Calculated properties

crystal & symmetry & case & theory & average distance between the defect O and its 2 neighbouring Ge atoms in a supercell of 64 lattice sites sampled at a single k-point [Å] \\
\hline
diamond-cubic germanium & Fd-3m & Ga_Ge-O_i associate, at the measured lattice, charge -1, C1 but nearly Cs symmetry & RPBE & 1.809 \\